{"compound": "Y2Sc3In3N8", "space_group": "C2/m", "system": "Lu substituting for Y, 1 in 4", "method": "r2SCAN", "theoretical widest gap in the density of states around EF [eV]": 1.785, "theoretical ε(lowest unoccupied) − ε(highest occupied) [eV]": 1.785}
{"compound": "LiAgAl2S4 (lithium silver aluminum sulfide)", "space_group": "I-42m", "system": "neutral sulfur-site vacancy (V_S), calculated in a cell of 40 atoms", "method": "r2SCANh", "theoretical widest gap in the density of states around EF [eV]": 2.738, "theoretical ε(lowest unoccupied) − ε(highest occupied) [eV]": 2.738}